## Ga9Ni13 in C2/m, relaxed using the r2SCAN functional, b the shortest axis and a the longest
r2SCAN + SOC results
resistivity-mean free path product ρλ in the constant-λ approximation (from the orientationally averaged conductivity): 17.0 ×10⁻¹⁶ Ω m²

## Au in Fm-3m, free-standing 0.77 nm diameter [111] nanowire, 19 atoms per repeat
DFT (r2SCAN) results
remark: not checked against measurements; partly reconstructed from the ideal cut
energy ΔE above the bulk crystalline phase (T = 0 K): 0.650 eV atom⁻¹
excess energy per unit nominal surface area at 0 K: 1.14 J m⁻²

## B-substituted GaN in the zinc blende structure, with a B cation site fraction of 6.25%, stress-free, Ga45B3N48 SQS supercell, one configuration
HSE06 on r2SCAN+rVV10 geometries results
remark: not checked against measurements
total energy relative to the wurtzite structure: 17.2 meV per formula unit

## non-crystalline Si3N4 with 4.3 surface NH2 and 4.3 surface NH per square nanometer, reaction [C2F3O2]* + HfCl4 → Cl* + [C2F3O2]HfCl3 at a full inhibitor layer of CF3COOH (bound by CF3COOH + NH2* → C2O2F3* + NH3; 3.4 per nm²), 1.16 nm² supercell, gas pressure 10 Pa
transition-state theory on optB88-vdW//r2SCAN+rVV10 results
remark: not checked against measurements; its edge-sharing tetrahedra may be unusually reactive; one patch of a glass that a learned potential made; the slab has a lower form; with estimated vibrations
log10(r_net / s⁻¹) per site at 150 °C, competing reactions neglected: -12.4
log10(r_net / s⁻¹) per site at 250 °C, competing reactions neglected: -10.4
log10(r_net / s⁻¹) per site at 350 °C, competing reactions neglected: -9.0

## the reaction cyclo[CH2CH2CH2CH2CH]* → cyclo[CH2CH2CH2CHCH]* + H* on Mo(321)
harmonic transition-state theory on rev-vdW-DF2 results
remark: this method missed its lab check on barriers
200 °C forward rate constant, log10(k/s⁻¹): 12.3
300 °C forward rate constant, log10(k/s⁻¹): 12.4
400 °C forward rate constant, log10(k/s⁻¹): 12.5
log10 of the backward rate constant in site⁻¹ s⁻¹ at 300 °C and unit coverages: 7.8

## AlCpI2 adsorbed on Al-terminated Al3Ta(110)
r2SCAN+rVV10//rev-vdW-DF2 results
remark: the same calculation in rev-vdW-DF2 missed its lab check
E_ads (negative if bound): -2.58 eV
E_f (vs. Al(s), CH4(g), HI(g), H2(g)): 1.86 eV

## anatase TiO2 with 2 Y for Ti and 1 O vacancy in 8 formula units, lowest arrangement found, stress-free, space group P1, the ideal anatase cell's axes a ≤ b, single domain at 0 K and fixed strain
r2SCAN+rVV10 with PBEsol's Born charges and ε∞ results
remark: this method missed its lab check; the anatase cell is probably only metastable; the anatase cell is partly reconstructed
smallest principal component of the static permittivity tensor: 15.2
principal static dielectric constant ε2 (ε1 ≤ ε2 ≤ ε3): 22.1
largest principal static dielectric constant: 25.3

## θ-Al2Cu in I4/mcm, Ru-on-Cu substitution
DFT-PBEsol results
remark: not checked against measurements
lowest eigenvalue of the elastic dipole tensor (positive for lattice expansion): 1.8 eV
intermediate principal elastic dipole component (sign convention: positive = expansive): 2.4 eV
largest eigenvalue of the defect force-dipole tensor (positive when the defect expands the lattice): 2.4 eV

## bare Co(0001), surface Co atom (bonded to 9 Co, and to C of the adsorbate; 0.1 Å above the adsorbate-free surface's top heavy atom; one of 5 alike) beside the adsorbed product of the step Ru(dmbd)(CO)3 → Ru(dmbd)(CO)2* + CO* (dmbd = 2,3-dimethylbutadiene), coverage 1.19 per nm²
r2SCAN+rVV10 results
remark: the product may have lower forms
shortest Co–Co bond: 2.45 angstrom
maximum bond distance r_max(Co–Co): 2.54 angstrom
Co(surface)-C(adsorbate) bond distance: 1.99 angstrom

## amorphous Al2O3 with 7.2 OH per nm², C atom (in C2H6Al; bonded to 3 H and Al; one of 2 alike) of reacted AlMe3 (split into C2H6Al (on O) and CH3 (on Al)), coverage 0.90 per nm²
r2SCAN+rVV10 results
remark: one small patch, and a learned potential made the glass; the surface is metastable, as it has a lower form; other products may be lower
minimum bond distance r_min(C–H): 1.09 angstrom
maximum bond distance r_max(C–H): 1.10 angstrom
bonded C–Al distance: 1.96 angstrom
height above the topmost non-hydrogen atom of the adsorbate-free surface: 1.7 angstrom

## polar orthorhombic (Pca21) ZrO2 with Ni on 9.38% of the cation sites and compensating vacancies on 4.69% of the O sites, stress-free, one quasi-random Zr29Ni3O61 cell, single domain, axis 1 the long one and 3 along the polarization as counted from fluorite
DFT (r2SCAN) results
remark: not checked against measurements
piezoelectric stress coefficient e33: -0.67 C m⁻²
piezoelectric stress coefficient e31: -0.29 C m⁻²
piezoelectric stress coefficient e32: -1.43 C m⁻²
piezoelectric stress coefficient e15: 0.12 C m⁻²
piezoelectric stress coefficient e24: 0.81 C m⁻²

## N_Ni in NiAl(100) (Al-terminated, site depth 4.3 Å), N moves off-site on relaxation
RPBE on rescaled rev-vdW-DF2 geometries results
remark: the same calculation in rev-vdW-DF2 missed its lab check on pure metals; the clean slab may be magnetic
E_sub (N from NH3(g) − 3/2 H2(g), Ni to FM bulk Ni): 2.62 eV

## a free-standing (100) film of 7 cation layers cut from tetragonal (P42/nmc) HfO2, indexed on a 3.6 × 3.6 × 5.2 Å cell, bare
r2SCAN+rVV10 results
remark: not checked against measurements
average bond length of 3-fold coordinated surface O: 2.14 angstrom
Bader partial charge averaged over surface oxygen atoms bridging 3 cations: -1.32 e

## slab model of the antipolar orthorhombic Pbca ZrO2 (100) surface (free-standing, 7 cation layers), 10.1 x 5.3 x 5.1 Å reference cell for hkl, uncovered surfaces
r2SCAN+rVV10 results
remark: not checked against measurements
cation layer 1 effective coordination number (layers numbered from the higher-vacuum-level side): 4.9
cation layer 2 effective coordination number (layers numbered from the higher-vacuum-level side): 6.3
cation layer 3 effective coordination number (layers numbered from the higher-vacuum-level side): 6.2
cation layer 4 effective coordination number (layers numbered from the higher-vacuum-level side): 6.8
cation layer 5 effective coordination number (layers numbered from the higher-vacuum-level side): 6.9
cation layer 6 effective coordination number (layers numbered from the higher-vacuum-level side): 6.8

## extra La atom in H-free amorphous silicon oxycarbide with 9% C, Fermi level in the centre of the gap
r2SCAN+rVV10 on r2SCAN geometries results
remark: not checked against measurements; the glass is a bond-switching model
energetically favored charge state: 1 e

## dissociation of adsorbed CHNH into adsorbed HCN and H on the Co/Si-terminated CoSi2(110) surface
harmonic transition-state theory on rev-vdW-DF2 results
remark: this method missed its lab check on barriers
200 °C forward rate constant, log10(k/s⁻¹): 1.3
300 °C forward rate constant, log10(k/s⁻¹): 3.4
400 °C forward rate constant, log10(k/s⁻¹): 4.9
log10 of the backward rate constant in site⁻¹ s⁻¹ at 300 °C and unit coverages: 7.2